DFT results

1. Ca7MnZr8(BO3)16 in R-3, no. 148: r²SCAN (remark: the magnetic order is undecided) max. atomic moment 4.37 μ_B, saturation magnetisation μ_0M_s 0.06 T, magnetic energy difference ΔE = E_other − EFM (lowest-energy other order) 0.0 meV per magnetic atom
2. BaSrMgWO6 (1 0 0) in F-43m, no. 216: GGA-PBEsol surface energy per unit area 1.19 J/m2